DFT results

Calculations on Mg₃ZnIn (C2/m, No. 12) with r²SCAN yield a magnitude of the In quadrupole coupling constant of 102 MHz and a highest NQR transition frequency for In of 16.9 MHz.
Calculations on AgNbF₆ (P4₂/mcm, No. 132) with r²SCAN yield a bulk-to-shear modulus ratio of 10.2, a longitudinal sound velocity vL of 3.21 km/s, a shear wave velocity of 0.94 km/s, an average sound velocity of 1.08 km/s, a Debye temperature θD of 131 K and a minimal lattice thermal conductivity (k_min) of 0.47 W/m-K.
Calculations on Ba₂Au₄AlSi₃ (P4̄m2, No. 115) with r²SCAN yield a bare intraband plasma frequency ħω_p of 4.89 eV, a lowest of the three principal unscreened plasma energies of 4.31 eV, a lowest plasmon frequency of 12.16 eV, a localised surface plasmon Q factor (−ε1/ε2) for 633 nm light of 0.18, a solar energy absorption of an opaque layer of 42 % and a visible transmittance T_vis at a film thickness of 10 nm of 30 %.
Calculations on SrIrGa (P4/nmm, No. 129) with r²SCAN yield a localised surface plasmon Q factor (−ε1/ε2) for 633 nm light of 0.13, a solar energy absorption of an opaque layer of 46 %, a visible transmittance T_vis at a film thickness of 10 nm of 32 %, a hyperbolic window width of 0.00 eV and a mean imaginary dielectric constant ε₂ due to interband transitions at wavelengths of 800 to 2500 nm of 30.